First-principles data

γ-indium monoselenide (R3m), platinum at an interstitial site
functional: r2SCAN+rVV10
Q$_{Bader}$(Pt), q = +1: -0.72 e
Q$_{Bader}$(Pt), q = 0: -1.08 e

Sb-doped ZnTe (F-43m, 2.8×10²⁰ cm⁻³, 1.56% of Te sites substituted), ordered neutral dopants, r2SCAN+rVV10 lattice parameters of the pristine host, spin-orbit coupling neglected
functional: r²SCAN
remark: the same calculation in HSE06 missed its lab check
calculated change in E$_g$ on adding as many holes to the undoped host in jellium: 0.005 eV
absorption-edge blueshift for the pristine host with as many holes and a uniform compensating background: 0.203 eV
optical mass m$_{opt}$ with the acceptors replaced by host atoms and jellium at the same hole count: 0.510 m_0
unscreened plasma energy of the undoped host at the same hole concentration with a jellium background: 0.867 eV

ZrO$_2$:(Si,Sn) in the polar Pca2₁ phase, on 3.12% and 3.12% of cation sites respectively, zero stress, single Zr$_{30}$SiSnO$_{64}$ SQS, homogeneous polarization switching via Pbcm, O ions crossing the cation planes
functional: r2SCAN+rVV10
remark: this method missed its lab check; real films switch at far lower fields
intrinsic coercive field for forward switching, from the steepest slope of the energy path: 16.3 MV/cm
intrinsic coercive field for backward switching, from the steepest slope of the energy path: 16.2 MV/cm

amorphous In-Ga oxide (In:Ga = 2:1), In atom (with a share of the trapped electrons; neighbours O at 2.12, 2.19, 2.26, 2.45 and 2.65 Å; nearest metal Ga at 2.79 Å; 1.64 Å from the defect) at an O vacancy (charge 0; the missing O was bonded to 2 In and 1 Ga; nearest metals In at 1.6 Å, Ga at 1.7 Å, In at 2.6 Å, In at 3.3 Å and In at 3.6 Å)
functional: LAK on r2SCAN geometries
remark: such values missed their lab check, which had only other elements; a learned potential made the glass
nuclear quadrupole interaction constant C_Q(¹¹⁵In): 268 MHz
electric field gradient asymmetry parameter: 0.01

reaction AlH(CH3)2* → AlH(CH3)* + CH3* on Al/Sc-terminated Al3Sc(111) precovered with 2.5 Me-amd per nm², 2.03 nm² cell, Me-amd: N,N'-dimethylacetamidinate
functional: harmonic transition-state theory on r2SCAN+rVV10//rev-vdW-DF2
remark: the same calculation in rev-vdW-DF2 missed its lab check on clean surfaces' barriers; the barrier may be too high, as the path starts above the reactants' lowest state; the surface itself rearranges; the layer rearranges into a higher form than its reference, and a lower one may exist
log10 of the forward rate constant in s⁻¹ at 200 °C: -0.1
log10 of the forward rate constant in s⁻¹ at 300 °C: 2.1
log10 of the forward rate constant in s⁻¹ at 400 °C: 3.5
log10 of the site-normalized backward rate constant in s⁻¹ at unit coverages, 300 °C: 4.6
common logarithm of the reaction probability per surface collision from the gas phase at 300 °C, layer blocking not included: -0.2

single Zn atom on free-standing monolayer 1H-MoTe$_2$ with one Te of the top layer substituted by O, at the first-order saddle point of the penetration path
functional: r2SCAN+rVV10
ΔE$_{def}$(sheet): 1.67 eV

film of HfO$_2$ on SiO$_2$-covered Si(001), O vacancy (charge 0; 2.5 Å into the amorphous SiO2 from the Si/SiO2 interface at the channel's lower face; nearest its centre are O at 2.0 Å, O at 2.4 Å and Si at 2.6 Å) in a stack
functional: PBEsol on HSE06 geometries
remark: atoms' shifts narrowly missed their lab check; one small model of the interface; atoms move off their sites
defect-induced O 1s core-level binding-energy shift without final-state effects, for an individual atom 3.4 Å from the defect centre: -0.05 eV
initial-state ΔBE(Si 2p) due to the defect (single atom, lower ΔBE of 2 site types 3.4 Å from defect center): -0.20 eV
defect-induced chemical shift of the silicon 2p binding energy (initial state, one atom, higher-valued of 2 environments at 3.4 Å from the defect centre): 0.02 eV
defect-induced O 1s core-level binding-energy shift without final-state effects, for an individual atom 3.8 Å from the defect centre: 0.03 eV

rhombohedral perovskite lanthanum aluminate, tantalum at an interstitial site, Δμ$_i$ = 0 for all elements, relative to the elemental phases
functional: r2SCAN with HSE06 band edges
remark: a lower state may be missing; the guest may have taken a host atom's site; an unsure finite-size correction; not checked against measurements
defect formation energy at mid-gap: 5.32 eV
stable charge state q at midgap E$_F$: 5 e

AlH3(N(CH3)3) adsorbed on Al-terminated Al3Ti(110) precovered with 6.4 I per nm², slab area 1.4 × 10⁻¹⁴ cm² per cell
functional: rev-vdW-DF2
remark: an adsorbed state may be short-lived; the layer has a lower arrangement that the search missed
nearest-neighbour distance from adsorbate Al to surface Al: 2.98 angstrom
shortest adsorbate-to-substrate H–Al bond distance: 1.76 angstrom
shortest adsorbate-to-substrate H–Ti bond distance: 1.86 angstrom
Al–N bond length in the adsorbate: 2.12 angstrom
C–N bond length in the adsorbate: 1.49 angstrom
longest Al-H bond length in the adsorbate: 1.87 angstrom

amorphous oxide with a metal composition of In:Ga:Zn = 5:1:6, Zn atom (bonded to 4 O at 1.88 to 2.03 Å), defect-free quenched configuration #6
functional: r²SCAN
remark: such values missed their lab check; a learned potential made the glass
nuclear quadrupole coupling constant C_Q of ⁶⁷Zn: -22.5 MHz
electric field gradient asymmetry parameter: 0.30

Ru substituting for Si at the (113) twin boundary in C54 TiSi2, 1.4 solute atoms per nm², with a the shortest axis and c the longest
functional: GGA-PBEsol
remark: not checked against measurements
energy of segregation from the same kind of site in bulk TiSi$_2$ to the most stable site (negative if bound): -2.25 eV

zinc-blende GaAs (F-43m), O on As's site next to interstitial H, net spin 0 μB at charge +2 and 1 μB at charge +1
functional: HISS
remark: one charge is never the lowest (negative U); such values missed their lab check
vertical emission energy for radiative electron capture at charge state +2: 0.41 eV
vertical optical transition energy for electron ionization at q = +1: 1.59 eV
vertical luminescence energy for valence-band hole capture, initial defect charge +1: 0.13 eV
vertical valence-band-to-defect transition energy, initial charge +2: 1.31 eV